Computed values

r2SCAN+U predicts that Li₃CoMn₂O₆ (C2) has a rigidity modulus of 73 GPa and an elastic modulus of 183 GPa.
HSE06 hybrid DFT predicts that Zr₃O₃N₂ (Cmcm) has a calculated minimum direct energy gap of 4.22 eV.
r2SCANh gives ordered SrTa₁.₈₇₅Nb₀.₁₂₅O₆ (P1) a volume per atom of 13.1 A^3/atom.
r2SCAN meta-GGA gives a (0001)-oriented Y₂Fe₃Al surface (R3̄m) an energy of fluorine adsorption with the regularized-restored SCAN (r²SCAN) functional of -2.357 eV.
r2SCAN meta-GGA gives a (110)-oriented SrPtSi surface (P2₁3) a surface energy σ of 1.10 J m⁻².
HSE06 hybrid DFT predicts that LaZnPO (P4/nmm) has a calculated band gap of 1.48 eV. Measurements on LaZnPO (P4/nmm) find a band gap of 1.5 eV (approximate).
r2SCAN meta-GGA gives the (102) surface of ZrP2 (Pnma) an adsorption energy of the undissociated N₂ molecule with the r²SCAN meta-GGA of -0.53 eV.
r2SCAN+rVV10 predicts that Ca3RhSb2 (Pnma) has a ρ_calc of 4.76 g/cm^3, a decomposition energy (negative if stable) of 53 meV atom⁻¹, a cohesive energy per atom of 4.01 eV atom⁻¹ and a DOS(E_F) of 0.32 per eV per atom.
r2SCAN meta-GGA predicts that Ru₂Zn₂B (Cmcm) has a ρ_calc of 9.25 g/cm^3, a decomposition energy (negative if stable) of 65 meV atom⁻¹, a cohesive energy per atom of 4.52 eV atom⁻¹ and a DOS(E_F) of 0.63 per eV per atom.
r2SCAN meta-GGA predicts that a (111)-oriented chalcopyrite copper gallium sulfide surface (remark: may be polar) has a surface energy σ of 0.74 J m⁻².
r2SCAN meta-GGA predicts that a (121)-oriented In₂TeSe₄ surface (I4/m) has a surface energy σ of 0.29 J m⁻².
r2SCAN meta-GGA gives HfRh₂Sn₂ (I4/mmm) a ρ_calc of 10.49 g/cm^3, a decomposition energy (negative if stable) of 191 meV atom⁻¹, a cohesive energy per atom of 5.27 eV atom⁻¹ and a DOS(E_F) of 0.49 per eV per atom.